Calculated properties

Al(C2H5)2(EtCp) adsorbed on Al-terminated RuAl(100); rev-vdW-DF2; shortest adsorbate-surface Al-Al bond length: 2.52 angstrom; d(Al_ads–Ru_surf), shortest: 2.73 angstrom; d(C_ads–Al_surf), shortest: 2.12 angstrom; longest Al–C bond in the adsorbed species: 2.38 angstrom; largest C-C bond length inside the adsorbate: 1.59 angstrom
AlH(iPr-amd) adsorbed on Al-terminated θ-CuAl2(001), iPr-amd: N,N'-diisopropylacetamidinate; rev-vdW-DF2; shortest adsorbate-surface Al-Al bond length: 2.55 angstrom; d(C_ads–Al_surf), shortest: 2.09 angstrom; d(N_ads–Al_surf), shortest: 2.00 angstrom; length of the Al–C bond in the adsorbed state: 2.50 angstrom; largest C-C bond length inside the adsorbate: 1.53 angstrom; length of the Al–N bond in the adsorbed state: 1.97 angstrom